First-principles data

At the Boltzmann equation in PET-MAD (on a structure that the potential relaxed and DFT didn't) level, trigonal Bi2Si2Se3I2 in P-3m1 (temperature: 300) shows an average lattice thermal conductivity at room temperature from the Boltzmann transport equation with a machine-learned potential of 3.80 W/m·K, a maximum directional lattice thermal conductivity κ_lat at room temperature (BTE with MLIP force constants) of 5.50 W/m·K, an average lattice thermal conductivity without isotope scattering at room temperature from the Boltzmann transport equation with a machine-learned interatomic potential of 3.80 W/m·K, a mean frequency-normalised phonon linewidth at room temperature from MLIP-based Boltzmann transport of 3.1 % and a thermal-conductivity-weighted median phonon mean free path at room temperature from the BTE with a machine-learning interatomic potential of 18.0 nm. According to DFT-r2SCAN, Ti3O in R-3c has a calculated bandgap energy of 0.00 eV. According to DFT-r2SCAN, cesium hexaiodostannate double perovskite has a conduction-band density of states effective mass of 0.271 m0, a minimum directional electron effective mass of 0.288 m0, a m*e along the heaviest axis of 0.288 m0, an interband spacing to the next-higher band at the electron band edge of 4.06 eV, a DOS effective mass md* for holes of 5.019 m0 and a mh* along the lightest direction of 1.305 m0. At the r²SCAN+rVV10 level, Be10P2Se7 in P42/nmc shows a calculated bandgap energy of 1.35 eV. At the time-dependent LDA level, hexagonal MnOsB4 in P-6m2 shows a position of the main maximum of −Im(1/ε) in TD-DFT of 27.7 eV. According to r²SCAN+rVV10, Pt2B in P63/mmc has a magnetization M of 0.00 μB per atom. According to r²SCAN+rVV10, K2CoIO6 in R3 has a magnetization M of 0.00 μB per atom. At the DFT-r2SCAN level, cubic Cs4(N3)3Br in Im-3 shows an atomic volume of 24.3 A^3/atom.